Simulation summary

| crystal | case | method | remark | E_des of the etch product [eV] |
|---|---|---|---|---|
| (11-20) facet of α-AlF₃ | reaction Al(hfac)* + 2 F* → Al vacancy + AlF2(hfac)(g) at a top Al atom (originally bonded to 5 F), 1.39 nm^2 surface supercell | RPBE//r2SCAN+rVV10 | not checked against measurements | 1.62 |
| chlorinated monoclinic HfO2(-111), with 9.2 Cl per nm² | reaction Hf(Me2amd)2* + 2 Cl* → Hf vacancy + HfCl2(Me2amd)2(g) (Me2amd = N,N'-dimethylacetamidinate) at a top Hf atom (originally bonded to 4 O and 3 Cl), 1.31 nm² cell | ωB97M-V//r2SCAN+rVV10 | not checked against measurements; includes the strain of a crowded layer; may include a rearrangement of the surface | 2.40 |
| HfF4(100) | reaction Hf(Me2amd)3* + F* → Hf vacancy + HfF(Me2amd)3(g) (Me2amd = N,N'-dimethylacetamidinate) at a top Hf atom (originally bonded to 6 F), 1.52 nm² cell | rev-vdW-DF2//r2SCAN+rVV10 | not checked against measurements; a state may be metastable | 3.15 |
| fluorinated α-Al2O3(0001), with 10.2 F per nm² | reaction Al(OCH3)2* + F* → Al vacancy + AlF(OCH3)2(g) at a top Al atom (originally bonded to 3 F and 3 O), in a rebuilt form of the surface, 1.37 nm² cell | rev-vdW-DF2//r2SCAN+rVV10 | not checked against measurements; the starting site has a lower form; the surface has many rebuilt forms, and lower ones may exist | 5.68 |
| bare wurtzite ZnO(10-10) | reaction Zn(hfac)2* + 2 H* (on O) → Zn vacancy holding 2 H + Zn(hfac)2(g) at a top Zn atom (originally bonded to 3 O), 1.34 nm² cell | ωB97M-V//r2SCAN+rVV10 | not checked against measurements; a state may be metastable; a structure isn't fully relaxed; crowded by its periodic images | 3.36 |